The (110) surface of ScCo (Pm-3m, No. 221) (8.7 Å thick) was studied in r2SCAN meta-GGA, where its specific surface energy equals 1.8 J m-2.
Within r2SCAN meta-GGA, the (10-10) surface of MAX-phase Hf2AlC (11.2 Å thick) is found to have a specific surface energy of 2.6 J m-2.
The (11-20) surface of SrPdSb (P-6m2, No. 187) (11.3 Å thick) was studied in HSE06 hybrid DFT, where its calculated band gap equals 0.0 eV.
Within DFT (PBEsol), the (10-11) surface of Co2CuSn4 (R-3m) (10.5 Å film) is found to have a specific surface energy of 1.1 J m-2.
The (010) surface of ordered LiBr0.5I0.5 (Cm, No. 8) (10.8 Å thick) was studied in r2SCAN meta-GGA, where its specific surface energy equals 0.2 J m-2.
The (100) surface of SnSi2Ge3 (C2/m, No. 12) (17.2 Å thick hydrogen-passivated film) was studied in HSEsol, where its calculated band gap equals 1.1 eV.
Within revTPSS, a Br atom occupying a Se lattice site (BrSe) (site 2 of 4) in Ti3Te2Se2 (Pm, No. 6) (12.5% Br doping) is found to have an electronic DOS in a window of about ±0.4 eV centered on the Fermi energy of 0.665 states/eV per atom.
The (101) surface of YCoSb2 (P4/nmm, No. 129) (7.8 Å thick) was studied in optB88-vdW, where its E_vac − EF equals 4.3 eV.
Within r²SCAN+rVV10, LuSeO3F (P21/m) is found to have a cell volume per atom of 16 Å^3/atom.
FeAg3F7 (Cmmm, No. 65) was studied in r²SCAN+rVV10 (remark: not the ground state), where its electronic DOS in a window of about ±0.4 eV centered on the Fermi energy equals 0.357 states/eV per atom, its spin polarization around the Fermi energy equals 56.97 % and its maximum local spin moment equals 4.128 μB.
Sc8As4SbPSe2 (C2/m, No. 12) was studied in DFT (PBEsol), where its electronic DOS in a window of about ±0.4 eV centered on the Fermi energy equals 0.300 states/eV per atom and its enthalpy of mixing ΔH_mix from the P2/m end members Sc4As2PSe and Sc4As2SbSe equals 9.950 meV/atom.
Within r2SCAN meta-GGA, the (010) surface of Pb4SnSe2Te3 (C2/m, No. 12) (4.4 Å thick) is found to have a specific surface energy of 0.2 J m-2.
An Al atom occupying a Zn lattice site (AlZn) (site 2 of 2) in Pd12Zn3Bi (P4/mmm, No. 123) (1 in every 6 substituted) was studied in DFT (PBEsol), where its energy of substitution equals -1.3 eV.
Within HISS, the (100) surface of Ba5RhAu2 (Pbam, No. 55) (9.0 Å thick) is found to have an electronic DOS in a window of about ±0.2 eV centered on the Fermi energy of 0.692 states/eV per atom.
Within HSE06 hybrid DFT, neutral Cu in an interstitial position (Cu_{i}) in Ta2W2SSe7 (Pm, No. 6) (pure-element reservoirs, 24-atom supercell) (remark: doubtful: it includes the strain energy of another functional's geometry) is found to have an E_f of -0.3 eV.
ZrSnO4 (C2/c) was studied in HSE06 hybrid DFT, where its calculated band gap equals 5.2 eV.
A neutral Co-on-Ir antisite defect (CoIr) in IrCo6Pt (Pmmm, No. 47) (32-atom supercell) was studied in DFT (PBEsol), where its average nearest-neighbor outward relaxation at the defect site equals -0.032 angstrom and its greatest distance moved by any host atom equals 0.048 angstrom.
A neutral Pt vacancy in Ra2ScPtO6 (Fm-3m) (40-atom cell) was studied in DFT-LDA, where its electronic DOS in a window of about ±0.4 eV centered on the Fermi energy equals 0.699 states/eV per atom.
Within DFT (PBEsol), a neutral Rh vacancy in a sheet of RhGaSe3 (20-atom cell) (remark: doubtful) is found to have an E_vac − EF of 5.3 eV.
Within HSE06 hybrid DFT, a Ca atom occupying a Cu lattice site (CaCu) in wurtzstannite Cu2ZnSiSe4 (1 in every 8 substituted) is found to have a calculated widest DOS gap near the Fermi level EF of 1.427 eV and a calculated energy gap between occupied and unoccupied states of 0.000 eV. In the lab, undoped Cu2ZnSiSe4 (wurtz-stannite, Pmn21) shows a band gap of 2.2 eV (300 K, indirect).
Within vdW-DF2, a Sn atom occupying an As lattice site (SnAs) (site 2 of 2) in ordered InP0.4As0.6 (F222, No. 22) (1 in every 9 substituted) is found to have an energy of substitution of 1.1 eV.
Within PBEsol+DMFT, a Fe atom occupying a Co lattice site (FeCo) in SrCo2Al9 (P6/mmm, No. 191) (1 in every 4 substituted) is found to have a largest persistent d-electron local moment in the paramagnet of 0.189 μB and an instantaneous d-shell moment (maximum over sites) of 1.591 μB.
Within DFT (PBEsol), the (001) surface of MgSi2O5 (Cmcm, No. 63) (19.2 Å thick) is found to have an ionization energy of 7.3 eV.
Within r2SCAN meta-GGA, Ti3Co3Ni2Al2 (C2/m, No. 12) is found to have an average distance d_avg from Ni to the 13 nearest atoms of 2.687 angstrom.